r2SCAN molecular dynamics predicts that the recoil ejection of O from the surface of rearranged form of bare monoclinic HfO2(001) (kick along the outward normal to the O atom, which has 4 O-Hf bonds to the surface and lies 2.13 Å below the highest atom, 1.06 nm² cell at 0 K, one trajectory after a recoil of 13.89 eV) has an E⊥(O) at t = 39.92 fs of 2.31 eV, an E⊥(O) at t = 50.64 fs of 1.45 eV, an E⊥(O) at t = 63.73 fs of 0.98 eV and an E⊥(O) at t = 79.03 fs of 0.74 eV.
DD-PBE0 on HSE06 geometries predicts that a sodium–tin defect pair (Na_i–Sn_Si) in quartz (SiO2) (space group P3221) (charge 0, spin 1/2, about C1 symmetry, nucleus: Sn with 4 O at 1.99 to 2.05 Å, part of the defect and with the most spin) (remark: the isotropic part lacks core polarization) has a Fermi contact term of the ¹¹⁹Sn hyperfine interaction of -14627 MHz and an anisotropic ¹¹⁹Sn hyperfine coupling constant b (A∥ = a + 2b) of -250 MHz.